compound & theory & remark & result \\
\hline
amorphous Ge36As26Se38 & r2SCAN with HSE06's shift & a learned potential made the glass; this method failed a lab check: Tauc gap, between like materials & theoretical Tauc gap 0.873 eV \\
amorphous Te$_{0.74}$Ge$_{0.2}$Ag$_{0.06}$ & r2SCAN with HSE06's shift & a learned potential made the glass; this method failed a lab check: Tauc gap, between like materials & theoretical Tauc gap 0.455 eV \\
amorphous Hf$_{0.65}$Lu$_{0.15}$Al$_{0.12}$Ta$_{0.08}$O$_{x}$ & r2SCAN with HSE06's shift & a learned potential made the glass & theoretical Tauc gap 5.242 eV; real part of the refractive index at 633 nm 2.059 \\
amorphous Te$_{0.68}$Si$_{0.21}$In$_{0.11}$ & r2SCAN with HSE06's shift & a learned potential made the glass; this method failed a lab check: Tauc gap, between like materials & theoretical Tauc gap 1.011 eV \\